Q: What does HSE06@PBE give for Cd2HgS2Se (Imm2)?
A: The calculated band gap is 1.1 eV.

Q: What does PBEsol give for ordered Hf0.5Zr0.5O2 (Pmn2_1) (remark: doubtful: it includes the strain energy of another functional's geometry)?
A: The energy of formation is -3.6 eV per atom.

Q: What does r2SCAN give for Mg2GeO4 (P-3m1)?
A: The energy of formation is -2.5 eV per atom.

Task: estimate the PBE result for LiAuO (Fddd) (-0.75% [100] uniaxial strain).
Answer: lattice constant a 7.517 Å, lattice constant b 8.654 Å, lattice constant c 9.823 Å, density 9.143 g/cm³, mean distance to the nearest neighbour 2.005 Å and shortest distance from Au to its first shell of neighbours 2.096 Å

Q: What does r2SCAN+rVV10 give for a sheet of Pb4S3Se (remark: doubtful)?
A: The ionization potential is 4.3 eV.

Q: What does PBEsol give for Cs2LiIrC6N6 (Fm-3m) ((001) in-plane biaxial strain of +3.6%, no out-of-plane cell relaxation)?
A: The lowest optical phonon at the zone centre (negative if imaginary) is -38.76 cm⁻¹, the mean electronic relative permittivity is 2.596, the long-wavelength refractive index (mean over directions) is 1.611 and the birefringence (extraordinary less ordinary index) is -0.001.

Task: estimate the r2SCAN+rVV10 result for GeBiGa3Te7 (P3m1) ((0001)-plane biaxial strain: -0.75%).
Answer: lattice constant a 4.068 Å, lattice constant c 23.79 Å, density 6.740 g/cm³, mean distance to the nearest neighbour 2.830 Å, shortest distance from Ga to its first shell of neighbours 2.708 Å and longest distance from Ga to its first shell of neighbours 3.047 Å

Q: What does LDA give for TiMoCN (Cm) ((001)-plane biaxial strain: -1.2%)?
A: The density of states within about 0.4 eV of the Fermi level is 0.376 states/eV per atom, the energy relative to the unstrained cell is 5.627 meV/atom and the mean in-plane stress, positive in tension is -7.388 GPa.

Task: estimate the PBE result for ZnNiPCl (I-4m2) (at 6 GPa).
Answer: density of states within about 0.2 eV of the Fermi level 0.536 states/eV per atom

Task: estimate the rVV10 result for ZrMo3Te8 (Pm) (+2.4% [001] uniaxial strain, lateral dimensions fixed).
Answer: density of states within about 0.4 eV of the Fermi level 0.551 states/eV per atom, energy relative to the unstrained cell 2.209 meV/atom and uniaxial stress, positive in tension 0.967 GPa

Q: What does PBE give for In5P2As3 (Imm2) (-1% biaxial strain in the (010) plane)?
A: The longest distance from In to its first shell of neighbours is 2.670 Å and the strain normal to the (010) plane is 0.685 %.

Task: estimate the r2SCAN result for Hf3Nb2 (P3m1).
Answer: density of states within about 0.2 eV of the Fermi level 1.182 states/eV per atom